Calculated properties

## bare (0001)-oriented ruthenium surface, surface Ru atom (bonded to 9 Ru, and to S of the adsorbate; level with the adsorbate-free surface's top heavy atom) beside reacted thiophene (rearranged), coverage 0.99 × 10¹⁴ cm⁻²
r2SCAN ΔSCF on r2SCAN+rVV10 geometries results
remark: its lab check passed, but had no case like this; other products may be lower
core-level Ru 3d5/2 binding energy (from the Fermi level, calibrated to one measured line): 279.76 eV
core-level Ru 3d5/2 binding-energy shift (relative to the substrate's own line): -0.23 eV
initial-state part of the Ru 3d5/2 shift (relative to the substrate's own line): -0.23 eV
final-state (screening) part of the Ru 3d5/2 shift (relative to the substrate's own line): 0.00 eV